{"compound": "HfO2 in the orthorhombic Pbcn structure with 6.25% Sn substitution on the cation sublattice", "system": "epitaxially strained to the (001) plane of the polar phase at 0% biaxial strain, in its own lowest-energy orientation, single Hf30Sn2O64 SQS", "method": "r²SCAN+rVV10", "mean atomic charge of Sn from Bader analysis [e]": 2.61, "mean atomic charge of Hf from Bader analysis [e]": 2.75, "mean atomic charge of O from Bader analysis [e]": -1.37}